Calculated properties

Crystal  Space group  System  Theory  Remark  Substitution energy E_sub [eV]
SnS2  Fd-3m, cubic  substitutional I impurity at the S site, on 1 of 32 sublattice sites  DFT (LDA)  doubtful  -0.05
TiNbWAl9  Cm, monoclinic  substitutional Ta impurity at the Nb site, on 1 of 5 sublattice sites  DFT-r2SCAN  -  0.44
Ti3Se4  P6_3/m, hexagonal  substitutional Al impurity at the Ti site, on 1 of 12 sublattice sites  DFT-HSE06  doubtful: it includes the strain energy of another functional's geometry  1.90
Ga5AlP5As  P3m1, trigonal  substitutional Si impurity at the P site (site 1 of 5), on 1 of 15 sublattice sites  r2SCAN+D3(BJ)-ATM  -  1.93
Y2PtZn5  P2_1/m, monoclinic  substitutional Ni impurity at the Zn site (9-fold site), on 1 of 20 sublattice sites  SevenNet-l3i5 (machine-learned potential)  -  -0.07
In4P2AsSb  Pmm2, orthorhombic  substitutional Bi impurity at the P site (site 3 of 3), on 1 of 8 sublattice sites  vdW-DF2  doubtful: it includes the strain energy of another functional's geometry  0.41
BiRhF6  R-3  Hf substituting for Bi, 1 in 4  PET-OMat-S (machine-learned potential)  -  -5.74
Ta2Nb4CN5  Pmm2  Hf substituting for Ta (next to 6 N), 1 in 8  DFT-PBEsol  -  -0.23
ScFe2Al4  I4/mmm  Ge substituting for Al, 1 in 16  MACE-MPA-0 (machine-learned potential)  -  0.01
Cu2CrGaO4  C2/m, monoclinic  substitutional Ni impurity at the Cu site, on 1 of 8 sublattice sites  r2SCAN+rVV10  doubtful: it includes the strain energy of another functional's geometry  0.56
L12 TiPd3  Pm-3m  V substituting for Ti, 1 in 8  DFT-PBEsol  -  1.75
Magnéli phase Ti5O9  -  substitutional Mn impurity at the Ti site (site 1 of 6), on 1 of 10 sublattice sites  r2SCAN+rVV10  doubtful: it includes the strain energy of another functional's geometry  2.25